First-principles data

NbWS2Se2 [P-6m2], P_S defect, dopant: P, 25% by PBE+D3(BJ) → ⟨dNN⟩ (dopant site, 3-fold coordination) 2.411 Å, volume change per atom -2.622 %
α-GeS, Ag_Ge defect, dopant: Ag, 25% by rev-vdW-DF2 → ⟨dNN⟩ (dopant site, 3-fold coordination) 2.671 Å, volume change per atom -6.173 %
Ni3Zn2O8 [P6_3mc], P_O defect (next to 3 Ni), on 1 of 16 sublattice sites by r²SCAN (remark: doubtful) → ⟨dNN⟩ (dopant site, 3-fold coordination) 1.621 Å
SnO2, P_O defect in a sheet, dopant: P, 12.5% by r²SCAN (remark: doubtful: the cells may be in different spin or electronic states, so their differences needn't come from the stated change) → ⟨dNN⟩ (dopant site, 3-fold coordination) 2.607 Å
Si2AsP, Ge_As defect (site 2 of 3) in a sheet, dopant: Ge, 11.1% by GGA-PBE (remark: doubtful: the k-mesh, or the interpolation on it, may be too coarse) → ⟨dNN⟩ (dopant site, 3-fold coordination) 2.519 Å
AlB2-type ZrB2, Cl_B defect, on 1 of 16 sublattice sites by r²SCAN → ⟨dNN⟩ (dopant site, 3-fold coordination) 2.618 Å, volume change per atom 7.223 %
Mo2SeTe3 [P3m1], As substituting for Te (site 3 of 3), 16.7% As by rev-vdW-DF2 → ⟨dNN⟩ (dopant site, 3-fold coordination) 2.508 Å, volume change per atom -3.895 %
MoVSSe3 [P3m1], P_Se defect (site 1 of 3), 16.7% P-doped, under -1% (0001) epitaxial strain by PBE+D3(BJ) → ⟨dNN⟩ (dopant site, 3-fold coordination) 2.278 Å, volume change per atom -5.193 %
sylvanite (AuAgTe4), Se_Te defect (3-fold site), on 1 of 16 sublattice sites by GGA-PBEsol → ⟨dNN⟩ (dopant site, 3-fold coordination) 2.623 Å
Ge4SSe3 [Pm], Al_Ge defect (site 4 of 4), dopant: Al, 25% by r²SCAN+rVV10 → ⟨dNN⟩ (dopant site, 3-fold coordination) 2.414 Å
As, Ge_As defect in a sheet, on 1 of 32 sublattice sites by GGA-PBEsol → ⟨dNN⟩ (dopant site, 3-fold coordination) 2.529 Å